First-principles data

Ba2Ca2Zn2BiAs3 [Cm]
functional: HSE06 hybrid DFT
remark: doubtful: it includes the strain energy of another functional's geometry
energy of mixing from BaCaZnBi2 and BaCaZnAs2 in the Cmc21 structure: 25.27 meV/atom

HfZr2TaN4 [P3m1]
functional: r2SCAN meta-GGA
density: 10.76 g/cm³
mean distance to the nearest neighbour: 2.236 Å
lattice constant a: 3.111 Å
lattice constant c: 11.01 Å
mean distance from the Ta site to its 6 nearest neighbours: 2.220 Å